Simulation summary

HSE06 on r²SCAN geometries gives an In atom (bonded to 5 O; 3.51 Å from the defect) at interstitial H (charge -1; as H on metal; nearest metals In at 1.7 Å, In at 2.0 Å, Ga at 3.2 Å, Ga at 3.5 Å and In at 3.5 Å) in amorphous indium gallium oxide with an atomic In:Ga ratio of 1:1 (remark: such values missed their lab check, which had only other elements; a learned potential made the glass; usually not the lowest form at this charge; includes a lasting rearrangement of the glass) a quadrupole coupling C_Q of ¹¹⁵In of 257 MHz.

ωB97X-D3(BJ) predicts that the reactant complex of the gas-phase ligand exchange Al(CH3CH(CH3)O)(CH3)2 + Zn(C2H5)2 → Al(C2H5)(CH3)2 + Zn(CH3CH(CH3)O)(C2H5) (singlet) has a Zn-O distance (bond that the reaction forms) of 2.28 Å and a Zn-O Mayer bond order (bond that the reaction forms) of 0.16.

PBEsol on HSE06 geometries gives Al on Hf's site next to a vacancy of O in HfZrO4 (Pc) (polar orthorhombic phase, Hf and Zr in alternate (001) planes, charge 0, spin 1/2, on the O site with 2 Hf and 2 Zr at a mean 2.19 Å, about C1 symmetry, nucleus: Zr with 6 O at 2.04 to 2.28 Å, 3.45 Å from the atom with the most spin) (remark: not checked against measurements) a quadrupole coupling eQVzz/h of ⁹¹Zr of 47.6 MHz.

collision-limit rate theory on ωB97M-V//ωB97X-D3(BJ) gives the gas-phase ligand exchange NbBr5 + BH3 → NbHBr4 + BH2Br (remark: not checked against measurements; no saddle was found, and the real rate may be far lower) a log10 of an upper bound on the rate constant in cm³ molecule⁻¹ s⁻¹ (100 °C, high-pressure limit) of -9.2, a log10 of an upper bound on the rate constant in cm³ molecule⁻¹ s⁻¹ (200 °C, high-pressure limit) of -9.2, a log10 of an upper bound on the rate constant in cm³ molecule⁻¹ s⁻¹ (300 °C, high-pressure limit) of -9.1 and a log10 of an upper bound on the rate constant in cm³ molecule⁻¹ s⁻¹ (400 °C, high-pressure limit) of -9.1.

DD-PBE0 predicts that an O vacancy occupied by two H in amorphous In-Ga-Zn oxide with In:Ga:Zn = 1:4:1 (average over sites) (remark: a learned potential made the glass; not checked against measurements) has a lowest single-hop barrier (charge 0, H moves among the metals) of 0.92 eV, a lowest single-hop barrier (charge 0, from two H on metals to one H on metal and a hydroxyl) of 1.17 eV and a lowest single-hop barrier (charge 0, from two H on metals to H2) of 1.54 eV.

RPBE ΔSCF on r²SCAN+rVV10 geometries predicts that a C atom (bonded to 3 H and N; one of 4 alike) of intact adsorbed Zr(NEtMe)4 on Si-terminated bare CoSi₂(111) surface (outermost trilayer Si-Co-Si) (surface concentration Γ = 0.91 nm⁻²) (remark: not checked against measurements) has a core-level C 1s binding-energy shift (relative to C bonded to 3 H and N in gaseous Zr(NEtMe)4, after adding the adsorbate-free surface's work function) of -0.36 eV.

ωB97X-D3(BJ) gives the transition state of the gas-phase protolysis Pt(MeCp)(CH3)3 + CH3OH → Pt(CH3O)(MeCp)(CH3)2 + CH4 (singlet pathway) a Pt-C distance (breaking bond) of 2.35 Å, a Pt-C Mayer bond order (breaking bond) of 0.43, a H-O distance (breaking bond) of 1.30 Å, a H-O Mayer bond order (breaking bond) of 0.37, a Pt-O distance (forming bond) of 2.17 Å and a Pt-O Mayer bond order (forming bond) of 0.36.

r²SCAN with spin–orbit coupling + Boltzmann transport with a constant relaxation time predicts that CsCu4Se3 (P4/mmm) (r2SCAN structure) (remark: the same calculation in r2SCAN missed its lab check on Hall coefficients for a constant mean free path; so anisotropic that a polycrystal's value can lie far from the mean) has an ordinary weak-field Hall coefficient at 295 K (negative if electron-like) (field along a) of 7.53 ×10⁻¹⁰ m³/C, an ordinary weak-field Hall coefficient at 295 K (negative if electron-like) (field along c) of 5.02 ×10⁻¹⁰ m³/C and an ordinary weak-field Hall coefficient at 295 K (negative if electron-like) (averaged over directions) of 6.70 ×10⁻¹⁰ m³/C.